First-principles data

With GGA-PBEsol, we obtain for Hg3 Se2 Te2 Zn1 (11$\bar{2}$0) [R3m, rhombohedral] (t$_{film}$ = 4.4 Å) an ionization energy of 5.28 eV.
With mBEEF, we obtain for Ba1 N1 O1 Y1 (100) [Pca2$_{1}$, orthorhombic] (t$_{film}$ = 3.6 Å) an ionization energy of 2.67 eV.
Calculations on Ag2 Ge1 Hg1 Te4 (100) [I$\bar{4}$2m, tetragonal] (t$_{film}$ = 15.8 Å) with r2SCAN meta-GGA yield an ionization energy of 5.61 eV.
With r2SCAN meta-GGA, we obtain for C1 K1 N1 (010) [Cc, monoclinic] (t$_{film}$ = 6.5 Å) an ionization energy of 6.18 eV.
Calculations on Cs1 H1 Na1 P1 (11$\bar{2}$0) [P3m1, trigonal] (t$_{film}$ = 20.3 Å) with optB86b-vdW yield an ionization energy of 3.07 eV.
Calculations on Bi1 Cu1 S3 Sr1 (010) [P2$_{1}$/m, monoclinic] (t$_{film}$ = 7.9 Å) with r2SCAN meta-GGA yield an ionization energy of 4.48 eV.
With HISS, we obtain for the (100) surface of CoVO4 [Cmcm] (8.1 Å film) an ionization energy of 7.85 eV.
Calculations on Cu2 O3 (110) [Fdd2, orthorhombic] (t$_{film}$ = 14.9 Å) with mBEEF yield an ionization energy of 7.47 eV.
Calculations on Ag1 In1 Se1 Te1 (010) [Cc, monoclinic] (t$_{film}$ = 13.3 Å) with GGA-PBEsol yield an ionization energy of 5.31 eV.
Calculations on the (110) surface of RbAuC2 [P4/mmm] (12.6 Å film) with DFT-LDA yield an ionization energy of 4.93 eV.
In experiments on Cu1 In1 S2 (I-42d), the ionisation energy is 5.05 eV. Calculations on Cu1 In1 S2 (11$\bar{2}$0) [R3m, rhombohedral] (t$_{film}$ = 9.7 Å) with HSE06 hybrid DFT yield an ionization energy of 5.26 eV.
With GGA-PBEsol, we obtain for Na1 O1 (11$\bar{2}$0) [P6$_{3}$/mmc, hexagonal] (t$_{film}$ = 3.7 Å) an ionization energy of 2.30 eV.
Calculations on the (100) surface of InAl4PSb4 [I-4] (19.2 Å film) with HSEsol yield an ionization energy of 5.34 eV.
With r²SCAN+D3(BJ), we obtain for a 2D form of Ga2 In2 Se5 Te1 [Cm, monoclinic] (thickness 1 layer) (remark: doubtful) an ionization energy of 5.94 eV.
Calculations on Ni1 O6 V2 (001) [C2/c, monoclinic] (t$_{film}$ = 5.3 Å) with r²SCAN+rVV10 yield an ionization energy of 8.25 eV.
Calculations on the (100) surface of CsRbPdS2 [Imm2] (11.0 Å film) with mTASK yield an ionization energy of 1.81 eV.
With HSE06 hybrid DFT, we obtain for the (110) surface of Ca2Ni3O8 [C2/m] (10.0 Å film) an ionization energy of 6.45 eV.
Calculations on La1 O1 S1 (110) [Cmce, orthorhombic] (t$_{film}$ = 5.4 Å) with r2SCAN meta-GGA yield an ionization energy of 4.17 eV.
With r2SCAN meta-GGA, we obtain for C2 Mg1 (100) [P4$_{2}$/mnm, tetragonal] (t$_{film}$ = 11.8 Å) an ionization energy of 6.45 eV.
Calculations on B-Ta$_{2}$O$_{5}$ (110) (t$_{film}$ = 9.1 Å) with HSEsol yield an ionization energy of 7.64 eV.
With vdW-DF-cx, we obtain for a (010) film of Sr2Zn3O5 (about 8 Å thick (on the ordered crystal's own axes), with Cd for the outermost Zn) an ionization energy of 4.20 eV.
With r²SCAN+D4, we obtain for Cd1 Mg2 S2 Se1 (100) [Cmc2$_{1}$, orthorhombic] (t$_{film}$ = 12.3 Å) an ionization energy of 6.43 eV.
With HSE12+SOC, we obtain for Ga2 P1 Sb1 (11$\bar{2}$0) [P3m1, trigonal] (t$_{film}$ = 6.1 Å) an ionization energy of 5.58 eV.
Calculations on a sheet of Sn2Se3S with r2SCAN meta-GGA yield an ionization energy of 6.46 eV.
Calculations on a 2D form of Al2 Se5 [C2/m, monoclinic] (thickness 1 layer) with r²SCAN+D3(BJ) yield an ionization energy of 5.70 eV.
With OFR2, we obtain for As1 O5 Ta1 (100) [P4/n, tetragonal] (t$_{film}$ = 10.0 Å) an ionization energy of 7.44 eV.
Calculations on Cl1 H2 Nd1 O2 (010) [P2$_{1}$/m, monoclinic] (t$_{film}$ = 3.8 Å) with GGA-PBEsol yield an ionization energy of 4.52 eV.
With HSE06 hybrid DFT, we obtain for Mg1 Se1 Te3 Zn3 (010) [Cm, monoclinic] (t$_{film}$ = 8.5 Å) an ionization energy of 6.05 eV.
Calculations on Li3 O4 Os1 (010) [C2/m, monoclinic] (t$_{film}$ = 5.8 Å) with r2SCAN meta-GGA (remark: not the ground state) yield an ionization energy of 4.86 eV.
Calculations on K1 Li1 Te2 Zn1 (100) [C2/m, monoclinic] (t$_{film}$ = 6.0 Å) with HSE06 hybrid DFT yield an ionization energy of 4.22 eV.
With r2SCAN meta-GGA, we obtain for Co1 K2 Pd2 S4 (110) [Fmmm, orthorhombic] (t$_{film}$ = 5.3 Å) an ionization energy of 3.38 eV.
With HISS+SOC, we obtain for Ag1 As1 In2 Se2 (100) [I$\bar{4}$m2, tetragonal] (t$_{film}$ = 10.7 Å) an ionization energy of 5.05 eV.